| Formula | Space group | Case | Functional | Remark | Substitution energy [eV] |
|---|---|---|---|---|---|
| MoAl₂ | Cmmm | Cd_Al center (site 2 of 3), 1 of 36 replaced | DFT (PBE) | doubtful | 1.61 |
| β-cristobalite SiO₂ | I-42d | F_O center, 1 of 16 replaced | r2SCAN meta-GGA | doubtful | 4.23 |
| CrCl₃ | - | Ti_Cr center in a sheet, 1 of 8 replaced | MACE-MPA-0 (machine-learned potential) | - | -1.78 |
| WMo₃Se₃Te₅ | P3m1 | Bi_Te center (site 1 of 5), 1 of 15 replaced | rev-vdW-DF2 | - | 1.26 |
| In₃NAs₂ | P3m1 | O_N center, 1 of 4 replaced | revTPSS | doubtful: it includes the strain energy of another functional's geometry | -3.04 |
| HfTiSe₂Te₂ | Pm | As_Te center (next to 1 Hf and 2 Ti), 1 of 8 replaced | r2SCAN+D3(BJ) | - | 0.90 |
| tetragonal LaC₂ | I4/mmm | Y_La center, 1 of 8 replaced | DFT (PBE) | - | 0.09 |
| Pb₆S₃SeTe₂ | P2/m | Ag_Pb center (next to 4 S and 2 Te), 1 of 12 replaced | DFT (PBE) | - | 1.31 |
| In₅P₂As₃ | Cm | Hg_In center (next to 3 As and 1 P), 1 of 15 replaced | DFT (PBEsol) | doubtful: it includes the strain energy of another functional's geometry | 1.12 |
| Cd₃ZnS₂Te₂ | Cmm2 | Cu_Zn center, 1 of 4 replaced | DFT (PBEsol) | - | 1.31 |
| Sn₂Ge₅Si₅ | Pm | P_Si center (site 3 of 5), 1 of 10 replaced | optB86b-vdW | doubtful: it includes the strain energy of another functional's geometry | -0.10 |
| Ag₂GaAlO₄ | P-3m1 | Sn_Ga center, 1 of 4 replaced | DFT (PBEsol) | - | 1.97 |